transition-state theory on rev-vdW-DF2//r²SCAN+rVV10 (no better than guessing on published processes) gives the initial uptake of MoOCl4 after the inhibitor (dimethylamino)trimethylsilane (100 Pa; a full layer wherever it stays) on bare W(110) surface relative to amorphous SiO2 with 4.1 OH nm⁻² (precursor pressure of 10 Pa) (remark: this method missed its lab check on sticking probabilities; first steps on ideal surfaces, not a film's selectivity; one patch of a glass that a learned potential made; the slab has a lower form; this approach missed its lab check on selectivity; uptake on W(110) may be too high) a log10 of the uptake rate on W(110) over that on SiO2 (250 °C) of 20.2.